A top Ni atom (originally bonded to 5 F) carrying 2 C2H5 (the surface has 2 F fewer) on (110) NiF$_{2}$ (lateral cell area of 1.20 nm²) was studied in r2SCAN+rVV10 (remark: electrons also move or pair), where its Bader charge of the Ni atom equals 0.93 e, its total Bader charge of the ligands equals -0.20 e, its outward displacement of the Ni atom equals 0.31 Å, its length of the Ni atom's shortest bond to the surface equals 1.96 Å and its number of the Ni atom's remaining bonds to the surface equals 3.